Li8Al6Ti6TaNb9O50 in P1 by r²SCAN -> electronic permittivity 4.57, lowest optical vibration 13 cm⁻¹, highest vibration at Γ, with the longitudinal shift 1057 cm⁻¹, largest principal Born charge of Nb 9.59 e, largest principal refractive index 2.15